Computed values

Q: What does PET-OMat-S+D3(BJ) (machine-learned potential) give for orthorhombic NaBO$_{2}$ (Cmc2$_{1}$) (+1.5% [010] uniaxial strain) (remark: doubtful: it relaxed to a cell whose proportions differ from the given one's by over 8%)?
A: The lowest optical phonon at the zone centre (negative if imaginary) is 12.89 cm⁻¹.

Q: What does HSE06+BSE give for chalcopyrite MgSiN2 (I-42d)?
A: The refractive index at 589 nm with excitons is 2.175.

Q: What does PBEsol give for Y3Au2Si (P4/mmm) (on the lattice of Y3Au2Ga)?
A: The calculated band gap is 0.00 eV.

Task: estimate the PET-MAD-S 1.6 (machine-learned potential) result for monoclinic PtNiNb (C2/c) (+4.5% biaxial strain parallel to (001)).
Answer: energy relative to the unstrained cell 66.08 meV/atom and mean in-plane stress, positive in tension 14.54 GPa